Simulation summary

Within r2SCAN+rVV10, tetragonal ZrO$_2$:Si (P42/nmc, Si at 12.5% of cations) (fully relaxed, single Zr$_{28}$Si$_4$O$_{64}$ SQS) (remark: the tetragonal cell is distorted, and is tetragonal only on average) is found to have a Bader charge of Si (average) of 3.31 e, a Bader charge of Zr (average) of 2.69 e and a Bader charge of O (average) of -1.39 e.